{"compound": "low-density amorphous InGaZnO4 (5.53 g/cm³)", "system": "In atom (bonded to 5 O at 2.10 to 2.28 Å), undefected host, quenched structure no. 5", "method": "r2SCAN with semicore states", "remark": "such values missed their lab check, which had only other elements; a learned potential made the glass", "¹¹⁵In C_Q [MHz]": -213}